formula  space group  system  functional  remark  result
single O atom inserted into amorphous Ta39Al14N47  -  in one cell, at the most stable site, with nearby atoms Al 1.78, Al 1.81, Ta 2.18, Ta 2.29 Å away, without zero-point energy  RPBE on rescaled r²SCAN geometries  not checked against measurements; a most stable site has a host atom moved to another place, and a lower one may have been missed; a learned potential made the glass  solution energy E_sol at the lowest-energy site (per atom, referenced to triplet O2 gas) -3.92 eV
low-cristobalite SiO2(101) (single-silanol coverage: 4.9 nm⁻²)  -  band of the O-H stretch of OH bonded to La (one mode per cell) at the reacting site before the step La-O-H* + HfCl4 → La-O-HfCl3* + HCl (earlier: LaCp3 binds at O-H and loses Cp as CpH, then H2O replaces the grafted group's Cp with OH, releasing CpH (twice)), 1.6 nm² surface cell  DFT-PBEsol  not checked against measurements; other bonds also changed, which the equation doesn't show; rough, from few k-points  IR band intensity per simulation cell (sum over both field directions parallel to the surface) 0.9 km/mol
HfO4Zr  Pc  Y substitutional on Zr neighboring a C substitutional on O, polar orthorhombic phase, Hf and Zr in alternate (001) planes, charge +2, spin 1/2, on the O site with 2 Hf and 2 Zr at a mean 2.19 Å, about C1 symmetry, nucleus: Zr with 6 O at 2.06 to 2.19 Å and 1 C at 2.34 Å, 2.34 Å from the atom with the most spin  DFT-HSE06  the isotropic part lacks core polarization  ⁹¹Zr anisotropic hyperfine coupling constant b (A∥ = a + 2b) -5.26 MHz
GaAs(110) fully covered with Ga–OH and As–H groups (one adsorbate per top-layer Ga or As)  -  band of the Ga-O stretch of O bonded to Ga and Mo (mixed with the skeletal bend at Mo bonded to Cl and three O; one mode per cell) at the reacting site after the step O-H* + MoO2Cl2 → O-MoO2Cl* + HCl, 1.4 nm² surface cell  DFT-PBEsol  the product may have lower forms  harmonic vibrational frequency 348 1/cm
indium zinc oxide (amorphous, 1 In per 5 Zn)  -  Zn atom (bonded to 5 O; 3.80 Å from the defect) at interstitial H (charge -1; as H on metal; nearest metals Zn at 1.6 Å, Zn at 1.7 Å, Zn at 2.9 Å, Zn at 3.2 Å and Zn at 3.2 Å)  DFT-r2SCAN  such values missed their lab check; a learned potential made the glass; usually not the lowest form at this charge; includes a lasting rearrangement of the glass  electric quadrupole interaction constant C_Q(⁶⁷Zn) 27.2 MHz; ηQ 0.20
amorphous HfO2 film on amorphous InGaZnO4  -  O atom (bonded to 3 Hf at 2.10 to 2.13 Å; 4.4 Å from the defect's centre; 4.4 Å into the amorphous HfO2 from the interface) at interstitial O (charge -2; 5.8 Å into the amorphous HfO2 from the interface) in a stack  DFT-HSE06  one small model of the interface; includes a wider rearrangement of the stack; atoms move off their sites  net charge on O from ground-state IAO population analysis -0.81 e
short-circuited asymmetric capacitor of tetragonal PbTiO3 (001) (P4mm) on SrRuO3(001) with SrO termination, topped by Al(001)  -  17 cation planes thick, ending in TiO2, cubic perovskite SrRuO3 and fcc Al strained to fit the film, abrupt single-domain model, polarized away from the top interface, at the interface that the polarization points toward  r²SCAN+rVV10  not checked against measurements; an electrode reconstructed  number of contacts per unit area between film Ti and electrode Sr atoms 26.6 per nm²; smallest interatomic separation between film-side Ti and electrode-side Sr 3.45 Å; avg. contact length, film Ti to electrode Sr 3.45 Å; number of contacts per unit area between film Pb and electrode Sr atoms 6.6 per nm²; smallest interatomic separation between film-side Pb and electrode-side Sr 4.00 Å; avg. contact length, film Pb to electrode Sr 4.00 Å
the second transition state in the aqueous oxidation of the Si-H bond of SiH2(SiH3)-H (a cluster model of silicon) by H2O2 with F⁻  -  3 further explicit waters, etchant at 1 mol/L, its parts already together, multistep oxidation; at this point: H-O forms, Si-H breaks, O-O breaks and H transfer  B3LYP-D4/C-PCM  -  Si–H_LG distance (LG: leaving group) 1.644 Å; imaginary-mode frequency νi (magnitude) 718 1/cm
cation-codoped polar orthorhombic Hf0.5Zr0.5O2 containing Ca (3.12% of cation sites) and Ta (6.25% of cation sites)  -  zero external stress, single Zr15Hf14Ta2CaO64 SQS cell, concerted ferroelectric switching by O migration across the cation layers via Pbcm  DFT-r2SCAN  not checked against measurements  activation barrier for ferroelectric switching 156.6 meV per formula unit; energy of the switched state relative to the initial state, with the dopant sites unchanged -0.7 meV per formula unit; Ps along c (ΔP/2) 68.5 μC/cm²
amorphous Ga-Zn oxide (Ga:Zn = 1:2)  -  Zn atom (bonded to 4 O; to 3 O without the defect; 2.45 Å from the defect) at interstitial H (charge -1; as a hydroxyl; nearest metals Zn at 2.4 Å, Zn at 2.5 Å, Zn at 2.6 Å, Zn at 2.6 Å and Ga at 3.2 Å)  LAK on r²SCAN geometries  such values missed their lab check; a learned potential made the glass; metals trap two of the electrons, and in HSE06 such forms are almost never as stable as charge +1; includes a lasting rearrangement of the glass; the sign means little, as η is near 1  electric quadrupole interaction constant C_Q(⁶⁷Zn) 24.5 MHz
AlNTi2  P63/mmc  Nb diffusing by the vacancy mechanism, Al-site substitutional–vacancy pair, vacancy also on the Al site  optB86b-vdW on r²SCAN geometries  the same calculation in r2SCAN missed its lab check; diffusion in real samples may be far faster  Q with thermal equilibrium vacancies (relative to bulk Al) 3.97 eV
(Y, W) co-doped monoclinic Hf0.5Zr0.5O2 (P21/c) with 6.25% Y and 3.12% W on the cation sites  -  no applied stress, one SQS realization with cell contents Zr15Hf14Y2WO64  DFT-PBEsol  not checked against measurements  average high-frequency dielectric constant ε∞ 5.17
polar Pca2_1 Hf0.5Zr0.5O2(001) slab between the (110) faces of two molybdenum electrodes shorted together  -  8 cation planes thick, ordered alloy, bcc Mo strained to the oxide's in-plane lattice, abrupt single-domain model, P relative to fluorite (cubic), top Mo electrode with its interface plane replaced by Ta, P away from the top interface  r²SCAN+rVV10  not checked against measurements  fraction of the bulk out-of-plane polarization retained at the center of the film 102 %
AlN  -  Ir substitutional on Al, net charge: -1, number of unpaired electrons: 3  DFT-PBEsol  -  d(Ir–N) to the closest N atom 2.07 Å; spring constant for stretching between iridium and the closest nitrogen atom 7.8 eV/Å²; distance from Ir to each of its 2nd to 4th closest N neighbours 2.13 Å; bond-stretching force constant between iridium and each of its 2nd to 4th closest nitrogen atoms 6.4 eV/Å²
amorphous HfO2 with 6.7 F atoms/nm²  -  O atom (bonded to O and 2 Hf of the surface) of adsorbed atomic O, coverage = 0.84/nm2  r²SCAN ΔSCF on r²SCAN+rVV10 geometries  its lab check passed, but had no case like this; one small patch, and a learned potential made the glass; the surface is metastable, as it has a lower form; a bond of the surface opens; less sure, as electrons probably drifted into a level that the hole pulls down  EB(O 1s) (adsorbate-free surface E_vac = 0, calibrated to one experimental line) 537.73 eV; ΔEB(O 1s) relative to the substrate line 2.10 eV; final-state (screening) contribution to the O 1s binding energy shift from the substrate line 0.33 eV
amorphous Ga2O3 (a-Ga2O3)  -  Ga atom (neighbours O at 1.77, 1.81, 1.86 and 1.90 Å; nearest metal Ga at 2.82 Å; 5.41 Å from the defect) at an O vacancy holding one H (charge 0; as H on metal; the missing O was bonded to 3 Ga; nearest metals Ga at 1.5 Å, Ga at 2.0 Å, Ga at 3.0 Å, Ga at 3.2 Å and Ga at 3.3 Å)  LAK on r²SCAN geometries  a learned potential made the glass; this form is never the stable one in HSE06  integrated s spin density within the atom's PAW sphere 0.003 electrons; p spin population ρp inside the atom's PAW sphere 0.002 electrons; d component of the site-projected spin magnetisation (PAW sphere) 0.000 electrons
polar Pca2_1 ZrO2(001) slab between the (110) faces of two molybdenum electrodes shorted together  -  8 cation planes thick, bcc Mo strained to fit the film, abrupt single-domain model, polarization counted from cubic fluorite, with 1 O removed for each outermost cation at its top interface, polarized toward the top interface  HSE06 band edges on the r²SCAN+rVV10 line-up  this method missed its lab check  electron Schottky barrier height with polarization pointing away from the interface 1.70 eV; n-type Schottky barrier with polarisation pointing towards the interface 0.84 eV; hole Schottky barrier height with polarization pointing away from the interface 3.85 eV; depth of the valence-band maximum below the electrode Fermi level (P toward the interface) 4.71 eV
gaseous InOF  -  name: fluorooxoindium  G0W0@ωB97X-D3(BJ)//ωB97X-D3(BJ)  not checked against measurements  ionisation energy of occupied level 8, counted from the highest, degenerate levels grouped 36.1 eV
luzonite Ga3AlAs4  P-43m  Ge on Al's site, an ordered alloy, in the growth that favours it most, with chemical potentials relative to the elements of -0.05 eV for Ge and -1.18 eV for Al  r²SCAN with HSE06 band edges  not checked against measurements  formation energy (charge +1, Fermi level at VBM) -0.50 eV; formation energy (charge 0, Fermi level at VBM) 1.12 eV; formation energy (charge -1, Fermi level at VBM) 2.98 eV; energy of defect formation with the Fermi level at the gap centre 0.34 eV
MoO2F2 adsorbed on Mo(110) precovered with 7.1 CH3 per nm²  -  1.12 nm² cell  optB88-vdW//rev-vdW-DF2  the same calculation in rev-vdW-DF2 missed its lab check on clean surfaces; it may split as it lands  ΔE_ads relative to the clean surface (positive = weaker adsorption) 1.08 eV
GaF3(01-12) (6-fold coordinated site)  -  reaction Ga(OCH3)2* + F* + Si(CH3)3(OCH3)(g) → Ga(OCH3)3* + SiF(CH3)3(g) at a top Ga atom (originally bonded to 6 F), 2.01 nm² supercell  ωB97M-V//r²SCAN+rVV10  not checked against measurements; a state may be metastable  ΔE_rxn for the ligand-uptake step -0.20 eV
zircon-type O4SiZr  -  P substitutional on Si, total spin moment of 1 μB in the -2 charge state and 0 μB in the -3 charge state, with a metastable structure in the -3 charge state  DFT-HSE06  one charge is never the lowest (negative U); such energies were too low in their lab check  E_opt (vertical), electron photoionization to the conduction band from charge -3 1.55 eV; vertical emission energy for radiative capture of a hole by the defect in charge state -3 4.91 eV
amorphous In-Ga oxide (In:Ga = 1:1)  -  In atom (bonded to 5 O; 3.60 Å from the defect) at two interstitial H from a split H2 (charge 0; as one H on metal and a hydroxyl; the metals nearest to either H are In at 1.8 Å, Ga at 2.3 Å, In at 2.7 Å, In at 2.7 Å and In at 2.8 Å)  HSE06 on r²SCAN geometries  such values missed their lab check, which had only other elements; a learned potential made the glass  C_Q(¹¹⁵In) -449 MHz
GaP  -  Sc substitutional on Ga, charge 0, atom: Ga with 4 P at 2.36 Å, 5.4 Å from the defect  HSE06 ΔSCF on r²SCAN geometries  such values missed their lab check, which had only other elements; one k-point can split like atoms by about 0.3 eV  ΔBE(Ga 2p) vs. defect-free bulk 0.01 eV
MoS2  -  primary knock-on molybdenum atom, 2H phase, one run with a 42.8 eV PKA bonded to 6 S atoms, 150-atom cell at 0 K, r2SCAN+rVV10 lattice constants, PKA launched ~3° off [-1010] and 38° from the vector to a bonded neighbour, aimed 1.5 Å wide of the S atom 1.9 Å in front  r²SCAN molecular dynamics  may depend on what counts as a vacant site  number of surviving Mo vacancies 0.00; number of surviving S vacancies 0.00
Co substituting for Al at the Σ5 (310)[001] symmetric tilt grain boundary in RhAl with the CsCl structure  -  A = 0.84 nm² per solute  RPBE  not checked against measurements  min E_seg vs. substitutional solute in bulk RhAl (E_seg < 0: segregation favored) -0.28 eV
amorphous multicomponent oxide with In, Ga and Zn cations in a mole ratio of 4:1:1  -  O atom (bonded to 4 In; 3.91 Å from the defect) at interstitial H (charge -1; as a hydroxyl; nearest metals In at 2.5 Å, In at 2.5 Å, Zn at 2.5 Å, In at 2.8 Å and In at 3.0 Å)  DFT-r2SCAN  not checked against measurements; a learned potential made the glass; metals trap two of the electrons, and in HSE06 such forms are almost never as stable as charge +1; includes a lasting rearrangement of the glass; without the cell's charged background, about 0.2 eV higher per unit of positive charge; with the core hole its sign may differ  O 1s binding energy shift in the initial-state approximation, relative to the O mean in the pristine film 0.37 eV; O 1s binding energy shift without final-state effects, relative to the same atom in the absence of the defect 0.23 eV
Ge4SSe3  P-1  Y substitutional on Ge, ordered alloy, host site 2i (neighbors: 1 × S, 2 × Se, ⟨d⟩ = 2.53 Å)  r²SCAN+rVV10 with HSE06 band edges + a hydrogenic model with r²SCAN's band mass  this method missed its lab check  trap level Et − Ev (+1/0) 1.44 eV; trap depth Ec − Et (+1/0) 0.01 eV
an O dangling bond (backed by one Si) with added H near the interface of SiO2 on Si(001) under 1.5% biaxial compression  -  5.4 Å into the amorphous SiO2 from interface 1  DFT-r2SCAN  one site in one model; a nearby site is lower; a lower state of another sort isn't counted; a lower structure may be missing; the same calculation in HSE06 missed its lab check  E(products) − E(reactants) for passivation by atom exchange with molecular H2, with εF at silicon midgap -2.27 eV
dimerized Ge(100)-(2×1) with one terminal Ge-H bond per dimer atom  -  etch step (*Ge)2(*GeH)GeF + HF(g) + H2O(g) → (*Ge)2GeF2 + *GeH2 + H2O(g) (HF breaking the Ge-Ge dimer bond, with H2O as the proton's relay), cell area 1.28 nm²  RPBE//r²SCAN+rVV10  not checked against measurements  coadsorption energy E_coads of both reactant molecules (negative = bound) -0.23 eV
reaction CuI* → Cu* + I* on Al-terminated θ-CuAl2(001) precovered with 19.2 H per nm²  -  supercell area of 1.46 nm²  RPBE//rev-vdW-DF2  this method puts whole depositions too far uphill; the layer rearranges into a higher form than its reference, and a lower one may exist  ΔrE for separately adsorbed species 0.20 eV
amorphous multicomponent oxide with In, Ga and Zn cations in a mole ratio of 1:3:6  -  O atom (bonded to 2 Ga and 1 Zn; 3.32 Å from the defect) at an O vacancy (charge +2; the missing O was bonded to 2 Ga and 2 Zn; nearest metals Zn at 2.1 Å, Ga at 2.5 Å, Zn at 2.5 Å, Ga at 3.3 Å and Ga at 3.3 Å)  DFT-r2SCAN  not checked against measurements; a learned potential made the glass; includes a lasting rearrangement of the glass; without the cell's charged background, about 0.2 eV higher per unit of positive charge; with the core hole its sign may differ  O 1s binding energy shift in the initial-state approximation, relative to the O mean in the pristine film 0.36 eV; O 1s binding energy shift without final-state effects, relative to the same atom in the absence of the defect -0.24 eV